Zr4TiBi (C2/c) by r²SCAN → reflectivity (450 nm) 51 %, reflectivity (550 nm) 55 %, reflectivity (633 nm) 57 %, reflectivity (650 nm) 57 %
Ba₃Br₄EuF₄ (P4mm) by r2SCAN+rVV10 shifted to the HSE06 gap → ordinary refractive index at 589 nm 1.76, refractive index n in the crystallographic c direction at λ = 589 nm 1.75